DFT results

Within r2SCAN meta-GGA, scandium gallium aluminum nitride (ScGa2AlN4) [No. 166] is found to have a formation energy of -0.97 eV/atom.
lanthanum scandium oxide (LaScO2) [No. 166] was studied in r2SCAN meta-GGA, where its formation energy equals -3.06 eV/atom.
Within PET-OMat-S+D3(BJ) (machine-learned potential), Sb2Se2BrCl [Cm] is found to have a formation energy of -0.60 eV/atom.
Within DFT-LDA, BaSr2PbSb2O [No. 107] is found to have a formation energy of -1.43 eV/atom.